First-principles data

* OsAl3 (P42/mnm), (111) surface: r2SCAN+rVV10 surface energy per unit area 1.9 J/m²
* HfZr3N2 (P-3m1), (0001) surface: r2SCAN surface energy per unit area 2.0 J/m²
* Ba6SnSbN2 (11-20) (P-6m2, #187): r2SCAN surface energy per unit area 0.5 J/m²
* Nb2Mn3Al (10-12) (P6_3/mmc, #194): r2SCAN surface energy per unit area 2.4 J/m²
* In7Te10 (R32), (11-20) surface: r2SCAN+rVV10 surface energy per unit area 0.3 J/m²
* Ca2Ag12Ga5 (R-3m), (12-32) surface: r2SCAN surface energy per unit area 0.9 J/m²
* La7Ta8VO8N16 (1-10) (P1, #1): r2SCAN (remark: may be polar) surface energy per unit area 1.4 J/m²
* LaPt2Si2 (P4/nmm), (201) surface: r2SCAN+rVV10 surface energy per unit area 1.6 J/m²
* Zn8Ge4Si4SbP15 (10-1) (P1, #1): r2SCAN surface energy per unit area 1.0 J/m²
* SrPtIn (Pnma), (112) surface: r2SCAN surface energy per unit area 0.8 J/m²
* ScMnSi (0001) (P-62m, #189): r2SCAN surface energy per unit area 1.9 J/m²
* TaPt4 (121) (I4/m, #87): r2SCAN surface energy per unit area 1.8 J/m²
* In2GeTe4 (I-4), (101) surface: r2SCAN surface energy per unit area 0.2 J/m²
* Ga16Al16BiAs31 (110) (Fmm2, #42): r2SCAN (remark: perhaps lowered by a distortion) surface energy per unit area 1.2 J/m²
* Zr6N5 (C2/m), (131) surface: r2SCAN surface energy per unit area 1.6 J/m²
* ScTeSe4 (11-1) (C2/m, #12): rev-vdW-DF2 surface energy per unit area 0.4 J/m²